Calculated properties

Ba2LaRh (space group P4/nmm), (101) surface, 12.0 Å film by r2SCAN → surface energy 0.56 J/m2